Formula  Symmetry  System  Theory  Remark  Result
orthorhombic Cr2Fe6V  Immm, No. 71  -  r2SCAN  doubtful  net magnetization 1.04 Bohr magnetons per atom
orthorhombic HfPd  Cmcm, No. 63  -  PBEsol  -  density of states within about 0.4 eV of the Fermi energy 0.720 states/eV per atom
orthorhombic Ba2S3Zn  Pnma, No. 62  neutral vacancy on the barium sublattice (V_Ba) (10-fold site), 48-atom cell, from the pure elements  GAM  doubtful: it includes the strain energy of another functional's geometry  defect formation energy 6.16 eV
monoclinic Ta5Ti(010)  P21/m, No. 11  9.2 Å film  HISS  -  work function φ 5.08 eV
Au2Cu8Ge  -  (100) film, about 13 Å thick (on the ordered crystal's own axes), with Hg for the outermost Au  r2SCAN  -  work function φ 4.71 eV
trigonal Hf2NbS10Zr2  P3m1, No. 156  neutral vacancy on the sulfur sublattice (V_S) (site 1 of 10), 45-atom cell  r2SCAN+D3(BJ)  -  mean radial displacement of the defect's first coordination shell (positive outward) 0.281 angstrom; maximum host-atom displacement 0.306 angstrom
triclinic Sc3Se2Te2  P-1, No. 2  yttrium substitutional on scandium (Y_Sc) (next to 3 Se and 3 Te), 1 in 12  r2SCAN+D3(BJ)  -  density of states within about 0.4 eV of the Fermi energy 0.360 states/eV per atom
tetragonal magnesium indium selenide  I-42m, No. 121  -  r2SCAN+SOC  -  theoretical lowest direct bandgap 1.449 eV
Ba2Pt4InSn  P-3m1  (10-10) surface, 4.0 Å film  PBEsol  -  density of states within about 0.2 eV of the Fermi energy 0.550 states/eV per atom
monoclinic BaO6PbZr2  Cm, No. 8  neutral hydrogen interstitial (H_i), 30-atom cell, from the pure elements  r2SCAN  -  defect formation energy 1.66 eV
tetragonal Ag4Si  P-421c, No. 114  -  PBEsol  -  lowest optical phonon frequency at Γ (imaginary shown as negative) 45.59 cm-1
orthorhombic CoFeSi  Pnma, No. 62  iridium substitutional on cobalt (Ir_Co), 12.5% Ir  PBEsol+DMFT  -  largest paramagnetic-state d-shell local moment at long times 1.170 μ_B; largest instantaneous d-electron local moment 1.996 μ_B
orthorhombic SnTe4Zr  Cmc21, No. 36  2D form, 1 layer  rev-vdW-DF2  -  ionization potential (IP) 4.91 eV
Ti3Co  Cmcm  -  r2SCAN+rVV10  -  density of states within about 0.4 eV of the Fermi energy 1.183 states/eV per atom
tetragonal GeSY(101)  P4/nmm, No. 129  17.2 Å film  vdW-DF-cx  -  theoretical E_g 0.00 eV
monoclinic ClHNiO  Cm, No. 8  palladium substitutional on nickel (Pd_Ni), 1 in 9  r2SCAN  doubtful: it includes the strain energy of another functional's geometry  ΔE_sub 1.93 eV